Simulation summary

CaZrCo4P4 in P4/mmm
functional: r²SCAN
volume: 13.3 Å³ per atom

CaCuPdF6 in P42nm, tetragonal
functional: r²SCAN
electron effective mass for density of states calculations: 5.3 m_0
NC (300 K): 3e+20 cm^-3
gap to the next-higher conduction band in the same spin channel: 0.52 eV
valence-band hole effective mass: 5.8 m_0
mdh*: 10 m_0
effective density of states in the valence band at room temperature: 7.9e+20 cm^-3

C5H11O6P in P-1, triclinic
functional: r²SCAN+rVV10
minimum H–O interatomic distance: 1.02 Å
minimum C–H interatomic distance: 1.09 Å
minimum C–O interatomic distance: 1.40 Å
minimum P–O interatomic distance: 1.48 Å

AgGe5Te6 in C2/m, monoclinic
functional: r²SCAN+rVV10
calculated energy gap: 0.00 eV

BaCuZn2 in R-3m, rhombohedral
functional: r²SCAN
real dielectric function ε1(633 nm): -12
ε2 at 633 nm: 9.1

NaLiMgSe2 in P3m1, trigonal
functional: r²SCAN
mh* (ab plane): 1.1 m_0
hole effective mass along c: 13 m_0

LaIrIn2Te in P4/mmm, tetragonal
functional: r²SCAN+rVV10
volume: 28.7 Å³ per atom

NaAgPuBr6 in P-31c, trigonal
functional: r²SCAN+rVV10
electron effective mass in the ab plane: 23 m_0
me*[001]: 4.3 m_0

CaMgGa2Al2 in P-3m1, trigonal
functional: r²SCAN
bulk modulus: 53 GPa

Sr3ZnRhO6 in R-3c
functional: r²SCAN
shear elastic modulus: 53.1 GPa
modulus of elasticity: 139 GPa
Poisson's ratio (μ): 0.30
ρ_calc: 5.90 g/cm³
inverse volume compressibility: 118 GPa
elastic anisotropy (universal index): 0.49

TaRhGa in P-62m, hexagonal
functional: r²SCAN
imaginary part of the interband dielectric function at 3 eV: 20
imaginary part of the interband dielectric function at 5 eV: 16

Sr2RuSbO6 in P21/c, monoclinic
functional: r²SCAN
electron effective mass for density of states calculations: 4.5 m_0
NC (300 K): 2.4e+20 cm^-3
gap to the next-higher conduction band in the same spin channel: 0.05 eV
valence-band hole effective mass: 12 m_0
mdh*: 14 m_0
effective density of states in the valence band at room temperature: 1.2e+21 cm^-3

LaNi2Pt3 in P6/mmm
functional: r²SCAN
abs(CQ) for Ni: 6.12 MHz
highest NQR transition frequency for Ni: 3.06 MHz

SrPtP2 in P2/m, monoclinic
functional: r²SCAN
ratio of absorption cross-section to particle volume for a small sphere suspended in water at wavelengths of 400 to 700 nm: 11 μm²/μm³
ratio of absorption cross-section to particle volume for a small sphere suspended in water at wavelengths of 700 to 1350 nm: 2.3 μm²/μm³

ordered YMg0.75Cd0.25 in P4/mmm, tetragonal
functional: r²SCAN
bandwidth of hyperbolic dispersion: 0.00 eV
mean imaginary part of the interband dielectric function from 800 to 2500 nm: 19

Y4FeBi in C2/c, monoclinic
functional: r²SCAN
ΔHf: -0.30 eV/atom